Calculated properties

dielectric-dependent r²SCAN hybrid on r²SCAN geometries predicts that interstitial Li at the core of the basal 90° Shockley partial dislocation with Si core atoms in carborundum in P6₃mc, No. 186 (4H polytype, Burgers vector 1/3⟨1-100⟩, line along ⟨11-20⟩, glide plane (0001), core structure: glide set, with the double-period reconstruction, one defect per 12.3 Å of line) (remark: the same calculation in r2SCAN missed its lab check in Si) has a binding energy to the dislocation (positive if they attract, charge +1) of 0.53 eV.
r2SCAN gives zinc interstitial at the 90° Shockley partial in elemental silicon in Fd3̄m, No. 227 (Burgers vector 1/6⟨112⟩, line along ⟨110⟩, glide plane (111), core structure: glide set, with the single-period reconstruction, one defect per 15.4 Å of line) (remark: this method missed its lab check; the clean core has a lower form, which was corrected for) a binding energy to the dislocation (positive if they attract, Fermi level 0.08 eV above the valence band) of 0.72 eV and a binding energy to the dislocation (positive if they attract, Fermi level 0.59 eV above the valence band) of 0.99 eV.